[HSE] MoZrSi (Pnma), (100) slab, thickness t = 3.5 Å: work function = 3.04 eV
[SG4] SnIrLa (P-62m), (10-10) slab, thickness t = 6.4 Å (remark: doubtful: it includes the strain energy of another functional's geometry): surface energy per unit area = 1.26 J/m2